Calculations on Fe5SiO8 (P21/c) with r2SCAN+U yield a D_calc of 4.89 g/cm3 and an energy relative to competing phases of 19 meV per atom.
With r2SCAN+rVV10, we obtain for LiGeSbSe3 (P1) a D_calc of 5.19 g/cm3, an energy relative to competing phases of 29 meV per atom and a cohesive energy per atom of 3.30 eV atom⁻¹.
Calculations on Cs2Te3 (Cmc21) with r2SCAN yield a D_calc of 4.58 g/cm3, an energy relative to competing phases of -25 meV per atom and a cohesive energy per atom of 2.56 eV atom⁻¹.
With r2SCAN, we obtain for RbTbS2 (R-3m) a D_calc of 4.64 g/cm3 and an energy relative to competing phases of -198 meV per atom.